compound & symmetry & functional & calculated excess of the least direct gap over the band gap by G0W0 with spin-orbit coupling [eV] \\
\hline
stibnite-type BiSbSe$_3$ & - & G0W0@r²SCAN (with r²SCAN's spin-orbit coupling added) & 0.06 \\
defect chalcopyrite ZnGa$_2$Te$_4$ & - & G0W0@r²SCAN (with r²SCAN's spin-orbit coupling added) & 0.14 \\
AgZn$_2$GaSe$_4$ & I$\bar{4}$2m & G0W0@r²SCAN (with r²SCAN's spin-orbit coupling added) & 0.00 \\
Zn$_2$SiTe$_4$ & I$\bar{4}$ & G0W0@r²SCAN (with r²SCAN's spin-orbit coupling added) & 0.14 \\
CaAg$_2$SnS$_4$ & I$\bar{4}$2m & G0W0@r²SCAN (with r²SCAN's spin-orbit coupling added) & 0.00 \\